Formula  Space group  Case  Theory  Result
InAsF₆  R-3  -  the Bethe-Salpeter equation (on r2SCAN's bands)  BSE binding energy of the lowest singlet exciton 1.217 eV; ΔE_ST 824.7 meV; oscillator strength f of the lowest-energy bright exciton, maximized over light polarization 4.3 per nm³; total oscillator strength of the lowest bright exciton 1.42 per nm³; offset above S_1 of the lowest singlet exciton that is not optically dark 0.000 meV; splitting between the lowest singlet and the lowest bright exciton 0.000 meV
B3ON2H  Cm  -  the Bethe-Salpeter equation (on r2SCAN's bands)  BSE binding energy of the lowest singlet exciton 1.644 eV; splitting between the lowest singlet and the lowest bright exciton 0.000 meV; offset above S_1 of the lowest singlet exciton that is not optically dark 0.000 meV; total oscillator strength of the lowest bright exciton 7.94 per nm³; oscillator strength f of the lowest-energy bright exciton, maximized over light polarization 23.8 per nm³; ΔE_ST 144.6 meV
ScAlRhTa3O6F12  P-1  -  the Bethe-Salpeter equation (on r2SCAN's bands)  BSE binding energy of the lowest singlet exciton 3.077 eV; ΔE_ST 616.0 meV; offset above S_1 of the lowest singlet exciton that is not optically dark 3077 meV
Ba₆CoSc₂Ta₃O₁₈  R-3m  -  the Bethe-Salpeter equation (on r2SCAN's bands)  BSE binding energy of the lowest singlet exciton 2.393 eV; offset above S_1 of the lowest singlet exciton that is not optically dark 1961 meV; ΔE_ST 667.6 meV
neodymium aluminum oxide (NdAlO₃)  R-3c  -  the Bethe-Salpeter equation (on r2SCAN's bands)  BSE binding energy of the lowest singlet exciton 0.374 eV; offset above S_1 of the lowest singlet exciton that is not optically dark 374 meV; ΔE_ST 27.4 meV
NaP4N7  C2/c  -  the Bethe-Salpeter equation (on r2SCAN's bands)  BSE binding energy of the lowest singlet exciton 0.586 eV; splitting between the lowest singlet and the lowest bright exciton 345 meV; offset above S_1 of the lowest singlet exciton that is not optically dark 76 meV; ΔE_ST 164.4 meV
molybdic anhydride (MoO₃)  P4mm  gap: G0W0  the Bethe-Salpeter equation (on r2SCAN's bands)  BSE binding energy of the lowest singlet exciton 0.178 eV; splitting between the lowest singlet and the lowest bright exciton 0.000 meV; offset above S_1 of the lowest singlet exciton that is not optically dark 0.000 meV; total oscillator strength of the lowest bright exciton 2.25 per nm³; oscillator strength f of the lowest-energy bright exciton, maximized over light polarization 3.4 per nm³
BaPtP₂O₇  C2/c  -  the Bethe-Salpeter equation (on r2SCAN's bands)  BSE binding energy of the lowest singlet exciton 2.470 eV; splitting between the lowest singlet and the lowest bright exciton 1905 meV; offset above S_1 of the lowest singlet exciton that is not optically dark 1905 meV; total oscillator strength of the lowest bright exciton 0.38 per nm³; oscillator strength f of the lowest-energy bright exciton, maximized over light polarization 1.1 per nm³; ΔE_ST 803.1 meV